Computed values

When monoclinic CuNiO2 (No. 12) (under biaxial strain of -1% in the (001) plane) is calculated with HSE06 (remark: doubtful), the net spin moment is 0.25 μB per atom.